gas-phase dissociative electron attachment e⁻ + Zn(tBu)2 → Zn(tBu) + tBu⁻; ωB97M-V//ωB97X-D3(BJ) (remark: not checked against measurements); thermochemical threshold energy at 0 K: 2.52 eV
Cr in fcc Au: grain-boundary diffusion, Σ9 (221)[11̄0] symmetric tilt; DFT-PBEsol (remark: the same calculation in r2SCAN missed its lab check); segregation energy from its most stable site in bulk Au (negative if bound): 0.00 eV